Calculated properties

compound; case; method; remark; result
the aqueous equilibrium [In(NO3)2(H2O)4]⁺ + NO3⁻ ⇌ [In(NO3)3(H2O)3] + H2O; ligand, in any protonation state: nitrate; PBE0-D3(BJ)/SMD//B3LYP-D4 with 12 explicit outer waters; "the same calculation in ωB97M-V/SMD missed its lab check; the method's mean absolute error on like measurements is 2.2 log units; a species may have a lower form"; binding constant expressed as log10 K at 25 °C -1.1
ligand substitution [Ga(H2O)6]³⁺ + C3H6NO2⁻ → [Ga(C3H6NO2)(H2O)4]²⁺ + 2 H2O in water; ligand, in any protonation state: L-alaninate; ωB97M-V/C-PCM//B3LYP-D4 with no outer waters; the same calculation in ωB97M-V/SMD missed its lab check; binding constant expressed as log10 K at 25 °C 30.5
[Au(H2O)4]³⁺ + C3H4N2 ⇌ [Au(C3H4N2)(H2O)3]³⁺ + H2O in water; ligand, in any protonation state: imidazole; ωB97M-V/SMD//B3LYP-D4 with no outer waters; "this method missed its lab check; the method's mean absolute error on like measurements is 8.1 log units"; "binding constant expressed as log10 K at 25 °C 20.8; ΔG° of reaction at 25 °C -118.9 kJ mol⁻¹"
the aqueous equilibrium [Ag(H2O)5]⁺ + S2O3²⁻ ⇌ [Ag(S2O3)(H2O)]⁻ + 4 H2O; ligand, in any protonation state: thiosulfate; ωB97M-V/SMD//B3LYP-D4 with no outer waters; "this method missed its lab check; the method's mean absolute error on like measurements is 8.1 log units; a structure keeps a stray imaginary mode"; "binding constant expressed as log10 K at 25 °C 15.8; ΔG° of reaction at 25 °C -90.1 kJ mol⁻¹"